Task: estimate the r²SCAN, of the electrons alone, at long wavelengths result for Na2Mg2Al(PO4)3 (space group Iba2).
Answer: index of refraction (n) 1.638 and optical birefringence 0.008

Q: What does r²SCAN, of the electrons alone, at long wavelengths give for the bismuth scandium sulfide BiScS3 (space group Pnma)?
A: The index of refraction (n) is 3.122 and the optical birefringence is 0.026.

Q: What does HSE06, on the structure from r²SCAN+U, of the electrons alone, at long wavelengths give for the chromium niobium oxide CrNbO4 (space group P2/c)?
A: The index of refraction (n) is 2.327 and the optical birefringence is 0.112.

Q: What does HSE06, of the electrons alone, at long wavelengths give for the titanium tungsten oxide Ti5WO13 (space group P21/c)?
A: The index of refraction (n) is 2.385 and the optical birefringence is 0.097.

Q: What does HSE06, on the structure from r²SCAN+U, of the electrons alone, at long wavelengths give for the calcium vanadium oxide CaVO3 (space group P21/c)?
A: The index of refraction (n) is 2.451 and the optical birefringence is 0.116.

Task: estimate the HSE06, on the structure from r²SCAN+U+rVV10, of the electrons alone, at long wavelengths result for Cu2(BF4)F3 (space group P-1).
Answer: index of refraction (n) 1.448 and optical birefringence 0.087

Task: estimate the HSE06, on the structure from r²SCAN+U, of the electrons alone, at long wavelengths result for the bismuth iron gallium oxide Bi3Fe2GaO9 (space group Cc).
Answer: index of refraction (n) 2.438 and optical birefringence 0.109

Task: estimate the HSE06, of the electrons alone, at long wavelengths result for the mercury titanium oxide HgTi3O7 (space group Cc).
Answer: index of refraction (n) 2.356 and optical birefringence 0.121

Task: estimate the r²SCANh, of the electrons alone, at long wavelengths result for ordered Sn0.75Ge0.25S (space group R3).
Answer: index of refraction (n) 3.035 and optical birefringence 0.047

Q: What does HSE06, on the structure from r²SCAN, of the electrons alone, at long wavelengths give for the gadolinium oxide Gd2O3 (space group Pnma)?
A: The index of refraction (n) is 2.091 and the optical birefringence is 0.035.
Measurements on Gd2O3 (C, Ia-3) find a refractive index of 1.977 (at 589 nm).

Q: What does HSE06, of the electrons alone, at long wavelengths give for Hf3Ti7O20 (space group P2/c)?
A: The index of refraction (n) is 2.301 and the optical birefringence is 0.145.

Q: What does r²SCAN+U, of the electrons alone, at long wavelengths give for ordered W0.5Mo0.5O3 (space group P-1)?
A: The index of refraction (n) is 2.319 and the optical birefringence is 0.375.

Q: What does HSE06, on the structure from r²SCAN+U, of the electrons alone, at long wavelengths give for the copper magnesium titanium oxide CuMgTiO4 (space group Imma)?
A: The index of refraction (n) is 2.045 and the optical birefringence is 0.217.

Q: What does r²SCAN, of the electrons alone, at long wavelengths give for the hafnium titanium tin oxide Hf9Ti2Sn5O32 (space group P2)?
A: The index of refraction (n) is 2.127 and the optical birefringence is 0.077.

Task: estimate the HSE06, on the structure from r²SCAN+U, of the electrons alone, at long wavelengths result for the manganese vanadium oxide MnV5O12 (space group C2).
Answer: index of refraction (n) 2.818 and optical birefringence 0.123

Q: What does HSE06, of the electrons alone, at long wavelengths give for the titanium tungsten oxide TiWO5 (space group P4/nmm)?
A: The index of refraction (n) is 2.054 and the optical birefringence is 0.307.

Task: estimate the r²SCAN, of the electrons alone, at long wavelengths result for the lanthanum yttrium tantalum oxide La2YTa3O12 (space group C2/c).
Answer: index of refraction (n) 2.075

Task: estimate the PBEsol, of the electrons alone, at long wavelengths result for the lithium gallium titanium oxide LiGaTi2O6 (space group Cm).
Answer: index of refraction (n) 2.236 and optical birefringence 0.432

Q: What does HSE06, on the structure from r²SCAN+U, of the electrons alone, at long wavelengths give for TiV2O6 (space group P42/mnm)?
A: The index of refraction (n) is 2.672 and the optical birefringence is 0.009.

Task: estimate the HSE06, on the structure from r²SCAN+U, of the electrons alone, at long wavelengths result for Mn2TiO6 (space group C2/m).
Answer: index of refraction (n) 2.597 and optical birefringence 0.578

Task: estimate the HSE06, on the structure from r²SCAN+U, of the electrons alone, at long wavelengths result for trirutile NiTa2O6.
Answer: index of refraction (n) 2.192 and optical birefringence 0.101

Q: What does r²SCANh, of the electrons alone, at long wavelengths give for NaBiNb4O4F16 (space group C2)?
A: The index of refraction (n) is 1.615 and the optical birefringence is 0.196.

Task: estimate the r²SCAN, of the electrons alone, at long wavelengths result for Te2SO7 (space group Pmn21).
Answer: index of refraction (n) 1.929 and optical birefringence 0.030

Q: What does r²SCANh, of the electrons alone, at long wavelengths give for the bismuth tin oxide Bi2Sn2O7 (space group P212121)?
A: The index of refraction (n) is 2.161 and the optical birefringence is 0.020.